Computed values

YOBr/GeBi2Te4 heterobilayer
functional: r2SCAN+rVV10 with HSE06 band edges
CBO (YOBr − GeBi2Te4): 2.51 eV

CaFI/WS2 heterobilayer
functional: r2SCAN+rVV10 with HSE06 band edges
CBO (CaFI − WS2): 2.01 eV

MoS2/ZrNCl heterobilayer
functional: r2SCAN+rVV10 with HSE06 band edges
CBO (MoS2 − ZrNCl): 0.349 eV

ZrSeS/GaSe heterobilayer
functional: r2SCAN+rVV10 with HSE06 band edges
CBO (ZrSeS − GaSe): -1.48 eV

LaOI/ZrSSe heterobilayer
functional: r2SCAN+rVV10 with HSE06 band edges
CBO (LaOI − ZrSSe): 2.45 eV

MoTe2 on WSi2N4
functional: r2SCAN+rVV10 with HSE06 band edges
CBO (MoTe2 − WSi2N4): -0.697 eV

PtSTe on HfNCl
functional: r2SCAN+rVV10 with HSE06 band edges
CBO (PtSTe − HfNCl): 0.399 eV

PtSeTe/HfNCl heterobilayer
functional: r2SCAN+rVV10 with HSE06 band edges
CBO (PtSeTe − HfNCl): 0.435 eV